Computed values

A (010) film of TiNb3Ga2 (about 13 Å thick (on the ordered crystal's own axes), with Al for the outermost Ga) was studied in r²SCAN, where its calculated energy band gap equals 0.00 eV. SrBiVO5 (#2) was studied in HSE06, where its calculated energy band gap equals 4.14 eV. A film with its surfaces parallel to the (100) planes of Co3PtNi2 (thickness t ≈ 11 Å (ordered-cell indices), Cu substitution at the outermost Ni sites) was studied in PBEsol+DMFT, where its calculated energy band gap equals 0.00 eV. Within PBEsol, In2Ag12AlGa (I4/mmm) is found to have a calculated energy band gap of 0.00 eV. Within r2SCAN+D3(BJ)-ATM, the (001) surface of Ba8Au2P (#12) (thickness t = 14.8 Å) is found to have a calculated energy band gap of 0.00 eV. Within HSE06, the (11-20) surface of SrNi2Ge (R-3m) (6.1 Å film) is found to have a calculated energy band gap of 0.00 eV. The (10-10) surface of MnPdS2 (R-3m) (4.5 Å film) was studied in HSE06, where its calculated energy band gap equals 0.00 eV. Within HSE06, CaCu2GeSe4 (#121) is found to have a calculated energy band gap of 1.79 eV. The (110) surface of HfAlC2 (#123) (thickness t = 13.5 Å) was studied in HISS, where its calculated energy band gap equals 0.00 eV. Within HSE06, the (001) surface of Mg2LaY2 (#63) (thickness t = 8.2 Å) is found to have a calculated energy band gap of 0.00 eV. NbRuGe (P-6m2) was studied in HSE12, where its calculated energy band gap equals 0.00 eV. Within PBEsol, the (010) surface of LiVF4 (#65) (thickness t = 10.0 Å) is found to have a calculated energy band gap of 0.00 eV. Within HSE06, the (10-10) surface of YRhZn (P-62m) (12.2 Å film) is found to have a calculated energy band gap of 0.00 eV. InGa4AsSb4 (#160) was studied in r²SCAN, where its calculated energy band gap equals 0.00 eV. Within HSE06, Pt4Cu3Al3 (#156) is found to have a calculated energy band gap of 0.00 eV. Within HSE06, a sheet of ZrS3 is found to have a calculated energy band gap of 2.07 eV. Within PBEsol, Mo2WPt12 (#87) is found to have a calculated energy band gap of 0.00 eV. IrRhZnAl (#216) was studied in vdW-DF3-opt2, where its calculated energy band gap equals 0.00 eV. The (100) surface of ZrFe4Si2 (P42/mnm) (6.8 Å film) was studied in HSE06, where its calculated energy band gap equals 0.00 eV. Within PBEsol, Eu2Cu3AuGe4 (#21) is found to have a calculated energy band gap of 0.00 eV. Within WC, the (110) surface of RaSrCdSb2 (#36) (thickness t = 9.4 Å) is found to have a calculated energy band gap of 0.86 eV. The (11-20) surface of CsMgTlCl6 (#149) (thickness t = 6.6 Å) was studied in HISS+SOC, where its calculated energy band gap equals 3.94 eV. L11-ordered AuCu was studied in HSE06, where its calculated energy band gap equals 0.00 eV. CaZn2AlSi (#119) was studied in PBEsol, where its calculated energy band gap equals 0.00 eV. Within PBEsol, the (100) surface of ZrAuCu (#107) (thickness t = 5.1 Å) is found to have a calculated energy band gap of 0.00 eV. The (100) surface of V2In (I4/mmm) (4.7 Å film) was studied in HSE12s, where its calculated energy band gap equals 0.00 eV. The (010) surface of Sr3Pd2Sn3 (#12) (thickness t = 11.7 Å) was studied in r²SCAN, where its calculated energy band gap equals 0.00 eV. Within N12-SX, the (100) surface of YScIn2N4 (#119) (thickness t = 9.4 Å) is found to have a calculated energy band gap of 1.80 eV. TaPtCuZn (F-43m) was studied in OFR2, where its calculated energy band gap equals 0.00 eV. Within HSE06, the (100) surface of HfZrNb2Si2 (I4mm) (3.8 Å film) is found to have a calculated energy band gap of 0.00 eV. Within HSE12s+SOC, the (11-20) surface of GaBNP (#156) (thickness t = 6.4 Å) is found to have a calculated energy band gap of 2.47 eV. The (10-10) surface of Pd2NiTe6 (#162) (thickness t = 17.9 Å) was studied in r2SCAN+rVV10, where its calculated energy band gap equals 0.00 eV.